DFT results

Bi$_{2}$Ag$_{3}$Rb$_{2}$Cs in R-3m, #166, Zn$_{\mathrm{Ag}}$, 1/12 substitution by vdW-DF-cx -> calculated widest DOS gap near the Fermi level E$_{F}$ 0.981 eV, calculated E$_{gap}$ (HOMO-LUMO) 0.000 eV
RhMo$_{2}$Ta$_{3}$ in Cmmm, #65 by r²SCAN+SOC (remark: doubtful: it includes the strain energy of another functional's geometry) -> formation energy per atom -0.4 eV per atom
MnCs$_{3}$I$_{5}$ in I4/mcm, #140, neutral Cs$_{\mathrm{i}}$, 36-atom supercell by DD-RSH-CAM -> calculated widest DOS gap near the Fermi level E$_{F}$ 4.566 eV, calculated E$_{gap}$ (HOMO-LUMO) 1.037 eV, net spin magnetization integrated over the cell 21 μ_B, largest atomic spin magnetic moment 4.778 μ_B
HfPt2Ni in P4/mmm, Au substituting for Ni, 12.5% Au by DFT (PBEsol) -> mean density of states in a window of roughly ±0.4 eV centred on E$_{F}$ 0.424 states/eV per atom
Fe$_{3}$Ti$_{2}$Sc in P4/mmm, #123, W$_{\mathrm{Ti}}$, 1/8 substitution by PET-OMAD-S (machine-learned potential) -> substitutional energy 0.4 eV
Ni$_{3}$Ru$_{4}$Ir in P2/m, #10 by DFT-LDA -> mean density of states in a window of roughly ±0.4 eV centred on E$_{F}$ 1.344 states/eV per atom
SrBaPBr(11-20) surface in R3m, #160, thickness t = 4.5 Å by DFT (r2SCAN) -> calculated direct band gap 1.633 eV
WTaAs$_{2}$ in Amm2, #38 by DFT (r2SCAN) -> formation energy per atom -0.2 eV per atom
Au$_{2}$CaBa(110) surface in Fm-3m, #225, thickness t = 8.0 Å by DFT (PBEsol) (remark: doubtful) -> mean density of states in a window of roughly ±0.2 eV centred on E$_{F}$ 0.740 states/eV per atom
V$_{2}$Ti$_{2}$C$_{3}$(010) surface in C2/m, #12, thickness t = 7.5 Å by DFT-LDA (remark: doubtful: it includes the strain energy of another functional's geometry) -> surface energy γ 3.9 J/m²
Zr$_{6}$N$_{5}$O(010) surface in C2/m, #12, thickness t = 4.8 Å by DFT (r2SCAN) -> surface energy γ 3.1 J/m²
Al$_{4}$GaP$_{2}$Sb$_{3}$(010) surface in Cm, #8, thickness t = 4.2 Å by DFT (PBEsol) -> calculated bandgap 1.5 eV